Task: estimate the rev-vdW-DF2 result for an ordered monolayer of the thiol C8H18S (R-SH → RS* + ½ H2, R = octyl) on pristine (111) facet of Pd (packing density 5.09 molecules/nm², 1 per supercell) (remark: this kind of calculation missed its lab check; r2SCAN+rVV10's magnetism here may be an artefact; such tilts were far too large).
Answer: chain tilt with respect to the substrate normal 30 degrees

Task: estimate the rev-vdW-DF2 result for an ordered monolayer of the sulfonic acid C4H10O3S (R-SO3H → RSO3* + H*, R = butyl, H* on a surface anion) on bare tetragonal SrTiO3(001), TiO2-ended (packing density 3.3 molecules/nm², 1 per supercell) (remark: this kind of calculation missed its lab check; such tilts were far too large).
Answer: chain tilt with respect to the substrate normal 50 degrees

Q: What does rev-vdW-DF2 give for an ordered monolayer of the carboxylic acid C11H5F17O2 (R-COOH → RCOO* + ½ H2, R = 1H,1H,2H,2H-perfluorodecyl) on pristine (111) facet of Ni (packing density 3.21 molecules/nm², 1 per supercell) (remark: this kind of calculation missed its lab check; such tilts were far too large)?
A: The chain tilt with respect to the substrate normal is 39 degrees.

Q: What does rev-vdW-DF2 give for an ordered monolayer of the carboxylic acid C5H10O2 (R-COOH → RCOO* + ½ H2, R = butyl) on pristine (10-10) facet of Ru (packing density 4.36 molecules/nm², 1 per supercell) (remark: this kind of calculation missed its lab check; such tilts were far too large)?
A: The chain tilt with respect to the substrate normal is 47 degrees.